formula	symmetry	functional	result
tetragonal SrTa₂O₆	#123	DFT (r2SCAN)	Ta 5d electron count per atom (filled states) 2.3; occupied Ta 5d band center relative to the valence band maximum -3.93 eV; O 2p electron count per atom (filled states) 5.0; occupied O 2p band center relative to the valence band maximum -2.46 eV
triclinic C₁₁H₁₅Cl₂NO₆	#2	r²SCAN+rVV10	N 2p electron count per atom (filled states) 3.3; occupied N 2p band center relative to the valence band maximum -7.75 eV; Cl 3p electron count per atom (filled states) 5.1; occupied Cl 3p band center relative to the valence band maximum -3.64 eV